Calculated properties

Crystal  Case  Theory  Remark  Integrated IR absorption intensity per cell, polarised along the surface normal [km/mol]
alpha-cristobalite SiO2 (101) surface carrying 4.9 × 10¹⁴ single silanols/cm²  band of the antisymmetric N-C stretch of CH3 bonded to N (mixed with the rock of CH3 bonded to N; the 2nd highest in wavenumber of 3 such; one mode per cell) at the reacting site after the step Hf-O-H* + SiH(NMe2)3 → Hf-O-SiH(NMe2)2* + HNMe2 (earlier: HfCl4 binds at O-H and loses Cl as HCl, then H2O replaces the grafted group's Cl with OH, releasing HCl (three times)), lateral cell size 1.6 nm²  rev-vdW-DF2  not checked against measurements; the product may have lower forms  13
otherwise H-terminated Si(110)  band of the bend of SiH bonded to three Si (the higher in wavenumber of 2 such; one mode per cell) beside the reacting site before the step SiH3CH3(g) → SiH2CH3* + H* (at two bonded surface atoms (bare Si and bare Si)), lateral cell size 1.3 nm²  rev-vdW-DF2  not checked against measurements  0.3
a-InGaZnO4 surface at a coverage of 6.9 OH/nm²  band of the bend of OH bonded to two Zn (the lower in wavenumber of 2 such; one mode per cell) at the reacting site after the step O-H* + MoO2Cl2 → O-MoO2Cl* + HCl, lateral cell size 1.2 nm²  r2SCAN+rVV10  not checked against measurements; one small patch, and a learned potential made the glass; the product may have lower forms  0.4
β-Si3N4(0001) with 6.0 NH2/nm² and 6.0 NH/nm²  band of the rock of NH2 bonded to Si (4 modes per cell) at the reacting site before the step Ru(chd)(CO)3 → Ru(chd)(CO)2* + CO (chd = 1,3-cyclohexadiene), lateral cell size 1.5 nm²  GGA-PBEsol  not checked against measurements; less sure, as it couples to atoms that were held  3.2
bare (0001)-oriented Ru  band of the C-H stretch of CH3 bonded to Si (the lower in wavenumber of 2 such; one mode per cell) at the reacting site after the step SiMe3* → SiMe2* + Me* (earlier: SiMe3(NMe2) dissociates at its bond to NMe2), lateral cell size 1.0 nm²  rev-vdW-DF2  not checked against measurements; the product may have lower forms  0.0